First-principles data

At the HSE06 on r²SCAN geometries level, an O atom (neighbours Ga at 1.92 Å (which has 4 O), Zn at 1.98 Å (4 O), In at 2.27 Å (4 O), In at 2.33 Å (6 O); 3.16 Å from the defect) at an O vacancy (charge +1; the missing O was bonded to 1 In, 1 Ga and 1 Zn; nearest metals In at 2.3 Å, Zn at 2.3 Å, Ga at 2.6 Å, Zn at 3.2 Å and Zn at 3.4 Å) in amorphous InGaZnO4 of low density (5.53 g/cm³) (remark: a learned potential made the glass; it may ionize in a larger cell) shows a s-orbital spin population in the atom's PAW sphere of 0.009 electrons and a np↑ − np↓ within the atomic PAW sphere of 0.038 electrons.
According to r2SCAN meta-GGA, a Zn atom (neighbours O at 1.92, 1.99, 2.02 and 2.04 Å; H at 1.74 Å; nearest metal Zn at 2.82 Å; 1.74 Å from the defect) at interstitial H (charge 0; as H on metal; nearest metals Zn at 1.7 Å, Zn at 1.8 Å, Zn at 1.9 Å, Zn at 2.8 Å and Zn at 3.5 Å) in amorphous gallium zinc oxide with an atomic Ga:Zn ratio of 1:2 (remark: a learned potential made the glass; the structure isn't a minimum in HSE06; this form is never the stable one in HSE06) has a s-orbital spin population in the atom's PAW sphere of -0.007 electrons, a np↑ − np↓ within the atomic PAW sphere of -0.006 electrons and a d-orbital spin population in the atom's PAW sphere of 0.057 electrons.
At the LAK on r²SCAN geometries level, an H atom (neighbours Ga at 1.58 Å (which has 3 O), In at 2.20 Å (5 O); nearest O at 2.69 and 2.73 Å) at an O vacancy holding one H (charge 0; as H on metal; the missing O was bonded to 2 In and 1 Ga; nearest metals Ga at 1.6 Å, In at 2.2 Å, In at 2.7 Å, Ga at 3.1 Å and Ga at 3.4 Å) in amorphous indium gallium oxide with an atomic In:Ga ratio of 1:2 (remark: a learned potential made the glass; this form is never the stable one in HSE06) shows a s-orbital spin population in the atom's PAW sphere of 0.008 electrons.
At the r2SCAN meta-GGA level, a Zn atom (neighbours O at 1.95, 1.96, 2.00 and 2.14 Å; H at 1.67 Å; nearest metal Zn at 2.82 Å; 1.67 Å from the defect) at interstitial H (charge 0; as H on metal; nearest metals Zn at 1.7 Å, In at 2.2 Å, Zn at 2.4 Å, Zn at 2.6 Å and Zn at 3.2 Å) in In-Ga-Zn oxide (amorphous, 1:1:2 metal atomic ratio) (remark: a learned potential made the glass; the structure isn't a minimum in HSE06; this form is never the stable one in HSE06) shows a s-orbital spin population in the atom's PAW sphere of -0.009 electrons, a np↑ − np↓ within the atomic PAW sphere of 0.002 electrons and a d-orbital spin population in the atom's PAW sphere of 0.102 electrons.
At the HSE06 on r²SCAN geometries level, an H atom (no metal; nearest O at 2.23 and 2.35 Å) with the most spin in its sphere at interstitial H (charge 0; as unbonded H; nearest metals Ga at 2.4 Å, Ga at 2.7 Å, Ga at 2.8 Å, Ga at 2.9 Å and Ga at 3.0 Å) in Ga2O3 in the amorphous state (remark: a learned potential made the glass; this form is never the stable one in HSE06) shows a s-orbital spin population in the atom's PAW sphere of 0.358 electrons.
At the r2SCAN meta-GGA level, a Zn atom (neighbours O at 1.90, 1.94 and 2.04 Å; nearest metal Ga at 2.87 Å; 1.99 Å from the defect) at an O vacancy (charge +1; the missing O was bonded to 1 In, 1 Ga and 2 Zn; nearest metals Ga at 1.8 Å, Zn at 2.0 Å, In at 2.5 Å, Zn at 2.6 Å and Ga at 3.2 Å) in In-Ga-Zn oxide (amorphous, 1:1:4 metal atomic ratio) (remark: a learned potential made the glass; this form is never the stable one in HSE06) shows a s-orbital spin population in the atom's PAW sphere of 0.014 electrons, a np↑ − np↓ within the atomic PAW sphere of 0.030 electrons and a d-orbital spin population in the atom's PAW sphere of 0.017 electrons.
At the r2SCAN meta-GGA level, an In atom (neighbours O at 2.09, 2.14, 2.20, 2.21 and 2.41 Å; nearest metal Zn at 3.12 Å; 2.09 Å from the defect) at an O vacancy (charge +1; the missing O was bonded to 2 In and 2 Zn; nearest metals Zn at 1.8 Å, In at 2.1 Å, Zn at 2.2 Å, In at 2.9 Å and Zn at 3.0 Å) in amorphous indium zinc oxide with an atomic In:Zn ratio of 1:3 (remark: a learned potential made the glass; it may ionize in a larger cell; this form is never the stable one in HSE06) shows a s-orbital spin population in the atom's PAW sphere of 0.038 electrons, a np↑ − np↓ within the atomic PAW sphere of 0.030 electrons and a d-orbital spin population in the atom's PAW sphere of 0.009 electrons.
At the LAK on r²SCAN geometries level, a Ga atom (neighbours O at 1.81, 1.83 and 1.84 Å; nearest metal Ga at 2.88 Å; 1.81 Å from the defect) at an O vacancy (charge +1; the missing O was bonded to 2 Ga and 1 Zn; nearest metals Ga at 1.4 Å, Ga at 1.8 Å, Zn at 2.6 Å, Ga at 3.5 Å and Zn at 3.6 Å) in amorphous gallium zinc oxide with an atomic Ga:Zn ratio of 2:1 (remark: a learned potential made the glass; this form is never the stable one in HSE06) shows a s-orbital spin population in the atom's PAW sphere of 0.047 electrons, a np↑ − np↓ within the atomic PAW sphere of 0.073 electrons and a d-orbital spin population in the atom's PAW sphere of 0.015 electrons.
At the r2SCAN meta-GGA level, an O atom (neighbours Zn at 1.88 Å (which has 4 O), Zn at 1.91 Å (4 O), In at 2.13 Å (5 O); 2.81 Å from the defect) at an O vacancy (charge +1; the missing O was bonded to 1 Ga and 3 Zn; nearest metals Zn at 1.8 Å, Zn at 2.1 Å, Zn at 2.3 Å, Ga at 2.7 Å and Zn at 2.9 Å) in In-Ga-Zn oxide (amorphous, 1:3:6 metal atomic ratio) (remark: a learned potential made the glass; this form is never the stable one in HSE06) shows a s-orbital spin population in the atom's PAW sphere of 0.006 electrons and a np↑ − np↓ within the atomic PAW sphere of 0.047 electrons.
According to r2SCAN meta-GGA, a Zn atom (neighbours O at 1.90, 2.04 and 2.20 Å; nearest metal Zn at 2.71 Å; 1.8 Å from the defect) with the most spin in its sphere at an O vacancy (charge +1; the missing O was bonded to 4 Zn; nearest metals Zn at 1.8 Å, Zn at 2.1 Å, Zn at 2.3 Å, Zn at 2.6 Å and Zn at 3.6 Å) in amorphous In-Zn oxide (In:Zn = 1:5) (remark: a learned potential made the glass; it may ionize in a larger cell; this form is never the stable one in HSE06) has a s-orbital spin population in the atom's PAW sphere of 0.058 electrons, a np↑ − np↓ within the atomic PAW sphere of 0.044 electrons and a d-orbital spin population in the atom's PAW sphere of 0.000 electrons.
At the HSE06 on r²SCAN geometries level, an O atom (neighbours Ga at 1.86 Å (which has 3 O), Zn at 1.98 Å (4 O), In at 2.21 Å (6 O), In at 2.23 Å (6 O); 3.27 Å from the defect) at an O vacancy (charge +1; the missing O was bonded to 3 In and 1 Ga; nearest metals Ga at 1.8 Å, In at 2.3 Å, In at 2.6 Å, In at 2.7 Å and In at 3.7 Å) in amorphous In-Ga-Zn oxide (In:Ga:Zn = 3:2:1) (remark: a learned potential made the glass; this form is never the stable one in HSE06) shows a s-orbital spin population in the atom's PAW sphere of 0.004 electrons and a np↑ − np↓ within the atomic PAW sphere of 0.033 electrons.
According to HSE06 on r²SCAN geometries, an In atom (neighbours O at 2.05, 2.13, 2.15, 2.15 and 2.20 Å; nearest metal Zn at 2.93 Å; 3.23 Å from the defect) at an O vacancy holding two H (charge +1; as two H on metals; the missing O was bonded to 1 In and 3 Zn; nearest metals Zn at 1.7 Å, In at 1.9 Å, Zn at 2.2 Å, Zn at 2.7 Å and In at 3.2 Å) in amorphous indium zinc oxide with an atomic In:Zn ratio of 1:2 (remark: a learned potential made the glass; this form is never the stable one in HSE06) has a s-orbital spin population in the atom's PAW sphere of -0.001 electrons, a np↑ − np↓ within the atomic PAW sphere of -0.001 electrons and a d-orbital spin population in the atom's PAW sphere of 0.001 electrons.